Sn3SiS6 (R3) by DSH => computed E_gap 1.27 eV
cubic Laves phase LaRh2, substitutional Co on the Rh site (CoRh), substitution level 1/16 by r2SCAN+rVV10 => mean density of states in a window of roughly ±0.4 eV centred on EF 0.710 states/eV per atom
RhCu4Zn5 (P4/mmm) by MACE-MPA-0 (machine-learned potential) => elastic stiffness c44 80.32 GPa, Poisson's ratio (Voigt–Reuss–Hill average) 0.341
In7NP3As3 (Imm2), substitutional Si on the In site (SiIn) (site 7 of 7), substitution level 1/14 by PBEsol => substitution energy E_sub 0.53 eV
Co4NiCu (R3), neutral Ni antisite on the Co site (NiCo) (next to 8 Co, 2 Cu and 2 Ni), calculated in a cell of 24 atoms by HSE06 (remark: doubtful: the cells may be in different spin or electronic states, so their differences needn't come from the stated change) => mean density of states in a window of roughly ±0.4 eV centred on EF 0.255 states/eV per atom, near-EF spin polarization -16.32 %, cell spin magnetic moment 33.28 μB, highest spin moment of any atom 2.149 μB
TaSn2S2Se4 (P3m1), neutral Se antisite on the S site (SeS) (next to 3 Sn), vs. pure elements, 36 atoms/cell by SCAN+rVV10 (remark: doubtful: it includes the strain energy of another functional's geometry) => formation energy 0.28 eV
MnB2TiO6 (R-3), substitutional Al on the B site (AlB), Al doping level: 12.5% by LDA => cell spin magnetic moment 20 μB, highest spin moment of any atom 4.417 μB
copper molybdate-III, (001)-oriented surface, film thickness 5.8 Å by HSE06 (remark: not the ground state) => ionization energy 8.46 eV
orthorhombic TlO4Cl, (100)-oriented surface, film thickness 9.3 Å by MACE-MPA-0 (machine-learned potential) => surface energy σ 0.13 J m⁻²
Ba3Mg2 (P4/mmm) by N12 => mean density of states in a window of roughly ±0.2 eV centred on EF 1.064 states/eV per atom
Ca4GeTe3S2 (P1) by TASK (remark: doubtful) => electron effective mass 0.51 m₀
SrAuAs (P6_3/mmc), substitutional S on the As site (SAs), substitution level 1/8 by PBEsol => substitution energy E_sub 0.14 eV